Simulation summary

formula	case	method	remark	result
SiMe3(NMe2) adsorbed on dried amorphous SiO2, with strained, exposed Si and 1.4 free OH per nm²	coverage 0.69 per nm², intact	r2SCAN+rVV10	one small patch, and a learned potential made the glass; the surface is metastable, as it has a lower form	energy cost of deforming the surface to its adsorbed geometry 1.38 eV; adsorbate strain energy (distortion/interaction analysis) 0.41 eV; interaction energy of the strained adsorbate and surface in the distortion/interaction analysis -3.64 eV; E_ads,nl (nonlocal dispersion part of the adsorption energy) -0.51 eV
BuSH adsorbed on bare CoSi2(111), ending in a Si-Co-Si trilayer	molecular adsorption, coverage 0.91 nm⁻²	r2SCAN+rVV10	-	energy cost of deforming the surface to its adsorbed geometry 0.37 eV; adsorbate strain energy (distortion/interaction analysis) 0.09 eV; interaction energy of the strained adsorbate and surface in the distortion/interaction analysis -1.75 eV; E_ads,nl (nonlocal dispersion part of the adsorption energy) -0.43 eV
dicobalt hexacarbonyl tert-butylacetylene adsorbed on bare NiSi(010), in the setting Pnma, whose b is the shortest axis	coverage 0.44 per nm², intact	r2SCAN+rVV10	partly dissociated, with a bond stretched by over 18%; the thin slab distorts; the surface is metastable, as it has a lower form; a bond of the surface opens	energy cost of deforming the surface to its adsorbed geometry 0.87 eV; adsorbate strain energy (distortion/interaction analysis) 5.35 eV; interaction energy of the strained adsorbate and surface in the distortion/interaction analysis -9.32 eV; E_ads,nl (nonlocal dispersion part of the adsorption energy) -1.17 eV
hydroxylated anatase TiO₂(001) (4.7 terminal OH per nm²) with adsorbed CH₃	molecular adsorption, coverage 0.78 nm⁻²	r2SCAN+rVV10	a self-trapped state could be lower; the gap nearly closes, so it's sensitive to the cell and method; the real surface's reconstruction is left out	energy cost of deforming the surface to its adsorbed geometry 1.26 eV; adsorbate strain energy (distortion/interaction analysis) 0.29 eV; interaction energy of the strained adsorbate and surface in the distortion/interaction analysis -2.83 eV; E_ads,nl (nonlocal dispersion part of the adsorption energy) -0.14 eV; ΔZPE_ads 0.25 eV; maximum harmonic frequency of the adsorbate 3140 cm-1
GaMe3 adsorbed on bare bixbyite In2O3(111)	molecular adsorption, coverage 0.56 nm⁻²	r2SCAN+rVV10	at best metastable, as a reacted form is lower in r2SCAN+rVV10	energy cost of deforming the surface to its adsorbed geometry 0.13 eV; adsorbate strain energy (distortion/interaction analysis) 0.39 eV; interaction energy of the strained adsorbate and surface in the distortion/interaction analysis -2.15 eV; E_ads,nl (nonlocal dispersion part of the adsorption energy) -0.45 eV
SiMe3(NHSiMe3) adsorbed on amorphous HfO2 with 6.7 OH per nm²	molecular adsorption, coverage 0.84 nm⁻²	r2SCAN+rVV10	one small patch, and a learned potential made the glass	energy cost of deforming the surface to its adsorbed geometry 0.09 eV; adsorbate strain energy (distortion/interaction analysis) 0.06 eV; interaction energy of the strained adsorbate and surface in the distortion/interaction analysis -1.25 eV; E_ads,nl (nonlocal dispersion part of the adsorption energy) -0.61 eV
SiMe3(OH) adsorbed on Si(111), with one H on each top Si atom	coverage 0.87 per nm², intact	r2SCAN+rVV10	-	energy cost of deforming the surface to its adsorbed geometry 0.00 eV; adsorbate strain energy (distortion/interaction analysis) 0.00 eV; interaction energy of the strained adsorbate and surface in the distortion/interaction analysis -0.27 eV; E_ads,nl (nonlocal dispersion part of the adsorption energy) -0.21 eV
C₂H₂ on an isolated monolayer of MoS₂	molecular adsorption, coverage 0.72 nm⁻²	r2SCAN+rVV10	-	energy cost of deforming the surface to its adsorbed geometry 0.00 eV; adsorbate strain energy (distortion/interaction analysis) 0.00 eV; interaction energy of the strained adsorbate and surface in the distortion/interaction analysis -0.16 eV; E_ads,nl (nonlocal dispersion part of the adsorption energy) -0.11 eV; ΔZPE_ads 0.01 eV; maximum harmonic frequency of the adsorbate 3510 cm-1
Si₂Cl₆ on F-terminated monoclinic ZrO₂(1̄11), 18.0 F per nm²	molecular adsorption, coverage 0.75 nm⁻²	r2SCAN+rVV10	the surface is metastable, as it has a lower form	energy cost of deforming the surface to its adsorbed geometry 0.01 eV; adsorbate strain energy (distortion/interaction analysis) 0.02 eV; interaction energy of the strained adsorbate and surface in the distortion/interaction analysis -0.57 eV; E_ads,nl (nonlocal dispersion part of the adsorption energy) -0.43 eV
FeCp2 adsorbed on hydroxylated α-Al2O3(0001), with 15.3 bridging OH per nm²	molecular adsorption, coverage 0.73 nm⁻²	r2SCAN+rVV10	-	energy cost of deforming the surface to its adsorbed geometry 0.02 eV; adsorbate strain energy (distortion/interaction analysis) 0.02 eV; interaction energy of the strained adsorbate and surface in the distortion/interaction analysis -0.76 eV; E_ads,nl (nonlocal dispersion part of the adsorption energy) -0.42 eV
octafluorocyclobutane adsorbed on amorphous Si3N4 with 4.3 NH2 and 4.3 NH per nm²	molecular adsorption, coverage 0.86 nm⁻²	r2SCAN+rVV10	one small patch, and a learned potential made the glass; the surface is metastable, as it has a lower form	energy cost of deforming the surface to its adsorbed geometry 0.08 eV; adsorbate strain energy (distortion/interaction analysis) 0.01 eV; interaction energy of the strained adsorbate and surface in the distortion/interaction analysis -0.64 eV; E_ads,nl (nonlocal dispersion part of the adsorption energy) -0.38 eV
PH₃ adsorbate on 4H-SiC(0001) with a complete Si–OH termination layer	molecular adsorption, coverage 1.02 nm⁻²	r2SCAN+rVV10	an idealized termination	energy cost of deforming the surface to its adsorbed geometry 0.02 eV; adsorbate strain energy (distortion/interaction analysis) 0.00 eV; interaction energy of the strained adsorbate and surface in the distortion/interaction analysis -0.22 eV; E_ads,nl (nonlocal dispersion part of the adsorption energy) -0.12 eV; ΔZPE_ads 0.04 eV; maximum harmonic frequency of the adsorbate 2406 cm-1
SiMe3(NHSiMe3) adsorbed on bare Mo(110)	molecular adsorption, coverage 0.89 nm⁻²	r2SCAN+rVV10	-	energy cost of deforming the surface to its adsorbed geometry 0.18 eV; adsorbate strain energy (distortion/interaction analysis) 0.45 eV; interaction energy of the strained adsorbate and surface in the distortion/interaction analysis -1.70 eV; E_ads,nl (nonlocal dispersion part of the adsorption energy) -0.83 eV
CF on the bare (001) surface of TiSi₂ in the C54 structure	molecular adsorption, coverage 0.64 nm⁻²	r2SCAN+rVV10	the thin slab distorts; the surface is metastable, as it has a lower form; at best metastable, as a reacted form is lower in r2SCAN+rVV10	energy cost of deforming the surface to its adsorbed geometry 0.17 eV; adsorbate strain energy (distortion/interaction analysis) 0.28 eV; interaction energy of the strained adsorbate and surface in the distortion/interaction analysis -5.70 eV; E_ads,nl (nonlocal dispersion part of the adsorption energy) -0.14 eV; ΔZPE_ads 0.09 eV; maximum harmonic frequency of the adsorbate 986 cm-1
SiHMe3 adsorbed on TiN(111), with a full layer of NH in the places of the next N	coverage 1.08 per nm², intact	r2SCAN+rVV10	an idealized termination	energy cost of deforming the surface to its adsorbed geometry 0.02 eV; adsorbate strain energy (distortion/interaction analysis) 0.00 eV; interaction energy of the strained adsorbate and surface in the distortion/interaction analysis -0.47 eV; E_ads,nl (nonlocal dispersion part of the adsorption energy) -0.33 eV
clean RuO₂(110) with adsorbed CF₃COOH	molecular adsorption, coverage 0.85 nm⁻²	r2SCAN+rVV10	the slab's magnetism is unchecked; the slab's magnetism is probably much exaggerated; at best metastable, as a reacted form is lower in r2SCAN+rVV10	energy cost of deforming the surface to its adsorbed geometry 0.11 eV; adsorbate strain energy (distortion/interaction analysis) 0.11 eV; interaction energy of the strained adsorbate and surface in the distortion/interaction analysis -1.66 eV; E_ads,nl (nonlocal dispersion part of the adsorption energy) -0.33 eV
acetic acid adsorbed on fluorinated wurtzite ZnO(10-10), with 11.9 F per nm²	coverage 0.75 per nm², intact	r2SCAN+rVV10	the surface is metastable, as it has a lower form	energy cost of deforming the surface to its adsorbed geometry 0.86 eV; adsorbate strain energy (distortion/interaction analysis) 0.50 eV; interaction energy of the strained adsorbate and surface in the distortion/interaction analysis -2.79 eV; E_ads,nl (nonlocal dispersion part of the adsorption energy) -0.35 eV
clean p(2×2) Ge(100) with tilted (buckled) surface dimers and adsorbed CO	molecular adsorption, coverage 0.78 nm⁻²	r2SCAN+rVV10	-	energy cost of deforming the surface to its adsorbed geometry 0.10 eV; adsorbate strain energy (distortion/interaction analysis) 0.01 eV; interaction energy of the strained adsorbate and surface in the distortion/interaction analysis -0.86 eV; E_ads,nl (nonlocal dispersion part of the adsorption energy) -0.11 eV; ΔZPE_ads 0.06 eV; maximum harmonic frequency of the adsorbate 2068 cm-1
AlCl3 adsorbed on bare tetragonal SrTiO3(001), TiO2-ended	coverage 0.83 per nm², intact	r2SCAN+rVV10	partly dissociated, with a bond stretched by over 18%; the real surface's reconstruction is left out	energy cost of deforming the surface to its adsorbed geometry 2.65 eV; adsorbate strain energy (distortion/interaction analysis) 3.90 eV; interaction energy of the strained adsorbate and surface in the distortion/interaction analysis -10.58 eV; E_ads,nl (nonlocal dispersion part of the adsorption energy) -0.48 eV; ΔZPE_ads 0.04 eV; maximum harmonic frequency of the adsorbate 547 cm-1
SiH₃(NiPr₂) on the rutile SnO₂(110) facet, hydroxylated with 4.7 terminal and 4.7 bridging OH per nm²	molecular adsorption, coverage 0.78 nm⁻²	r2SCAN+rVV10	at best metastable, as a reacted form is lower in r2SCAN+rVV10	energy cost of deforming the surface to its adsorbed geometry 0.10 eV; adsorbate strain energy (distortion/interaction analysis) 0.04 eV; interaction energy of the strained adsorbate and surface in the distortion/interaction analysis -0.76 eV; E_ads,nl (nonlocal dispersion part of the adsorption energy) -0.46 eV
N₂O/H(1 ML, fcc)/Ru(0001)	molecular adsorption, coverage 0.99 nm⁻²	r2SCAN+rVV10	-	energy cost of deforming the surface to its adsorbed geometry 0.00 eV; adsorbate strain energy (distortion/interaction analysis) 0.00 eV; interaction energy of the strained adsorbate and surface in the distortion/interaction analysis -0.21 eV; E_ads,nl (nonlocal dispersion part of the adsorption energy) -0.15 eV; ΔZPE_ads 0.01 eV; maximum harmonic frequency of the adsorbate 2332 cm-1
aniline adsorbed on Si0.5Ge0.5(100)-(2×1), with one H on each dimer atom	molecular adsorption, coverage 0.82 nm⁻²	r2SCAN+rVV10	one random arrangement of the alloy	energy cost of deforming the surface to its adsorbed geometry 0.01 eV; adsorbate strain energy (distortion/interaction analysis) 0.00 eV; interaction energy of the strained adsorbate and surface in the distortion/interaction analysis -0.41 eV; E_ads,nl (nonlocal dispersion part of the adsorption energy) -0.28 eV
aniline adsorbed on bare bixbyite Y2O3(111)	molecular adsorption, coverage 0.52 nm⁻²	r2SCAN+rVV10	-	energy cost of deforming the surface to its adsorbed geometry 0.10 eV; adsorbate strain energy (distortion/interaction analysis) 0.04 eV; interaction energy of the strained adsorbate and surface in the distortion/interaction analysis -1.94 eV; E_ads,nl (nonlocal dispersion part of the adsorption energy) -0.47 eV
Ru(EtCp)2 adsorbed on bare cubic TaN(100), distorted	molecular adsorption, coverage 0.65 nm⁻²	r2SCAN+rVV10	the thin slab distorts; the surface is metastable, as it has a lower form	energy cost of deforming the surface to its adsorbed geometry 0.04 eV; adsorbate strain energy (distortion/interaction analysis) 0.02 eV; interaction energy of the strained adsorbate and surface in the distortion/interaction analysis -1.23 eV; E_ads,nl (nonlocal dispersion part of the adsorption energy) -0.75 eV